{"formula": "CuSrSi2", "sg": "Cmcm", "xc": "r²SCAN+SOC", "density of states within about 0.2 eV of the Fermi level [states/eV per atom]": 0.319}
{"formula": "CH7N7O4", "sg": "Pc", "case": "biaxial ε∥ = -2%, (001) plane", "xc": "r²SCAN+D4", "remark": "doubtful", "mean electron mass [electron masses]": 6.05}
{"formula": "Al4CN2O", "sg": "I-42m", "xc": "B3LYP", "calculated band gap [eV]": 3.7}
{"formula": "Co4PdPt3", "sg": "P4mm", "case": "nonmagnetic calculation", "xc": "LDA", "density of states within about 0.2 eV of the Fermi level [states/eV per atom]": 2.321}
{"formula": "CClN", "sg": "I4mm", "xc": "LDA", "calculated band gap [eV]": 5.2}
{"formula": "FeMn2Si2", "sg": "Immm", "xc": "PBEsol", "volume [Å³ per atom]": 12}
{"formula": "TiCoAl2", "sg": "P4/mmm", "xc": "mBEEF", "volume [Å³ per atom]": 14}
{"formula": "SnTi2PbO6", "sg": "Amm2", "case": "uniaxial strain ε = -1% along [100]", "xc": "PBEsol", "remark": "doubtful", "hole mass (harmonic mean over directions) [m_e]": 0.523}